{"formula": "a free-standing (100) film of 6 cation layers cut from antipolar orthorhombic (Pbca) Hf0.5Zr0.5O2", "case": "indexed on a 10.0 × 5.2 × 5.1 Å cell, Hf and Zr in alternate planes, with 4 H2O taken up on each face per 27 Å² cell", "xc": "HSE06 on r2SCAN+rVV10 geometries", "remark": "not checked against measurements; the bare film is only metastable; some molecules are loosely bound and turn easily; sensitive to the arrangement of H", "Δ(E_vac − E_VBM) relative to the bare film (bulk VBM, mean of the two faces) [eV]": 0.19}
{"formula": "substrate-free ZrO₂ film with a thickness of 6 cation layers, cut parallel to the (011) plane of the polar Pca21 crystal", "case": "polar axis c, with 1 × (OH⁻ added on the positive face and H⁺ added on the negative face) per 38 Å² cell", "xc": "one-shot HSE06 on r2SCAN+rVV10 orbitals and geometries", "remark": "not checked against measurements; the bare film is only metastable; sensitive to the arrangement of H", "Δ(E_vac − E_VBM) relative to the bare film (bulk VBM, mean of the two faces) [eV]": 0.22}
{"formula": "unsupported (101) nanosheet comprising 5 cationic layers of t-HfO₂ (P42/nmc)", "case": "indexed on a 3.6 × 3.6 × 5.2 Å cell, with 2 H2O taken up on each face per 45 Å² cell", "xc": "r2SCAN+rVV10", "remark": "not checked against measurements; the bare film is only metastable; it may have no barrier to the lower form; sensitive to the arrangement of H; only metastable", "Δ(E_vac − E_VBM) relative to the bare film (bulk VBM, mean of the two faces) [eV]": -0.30}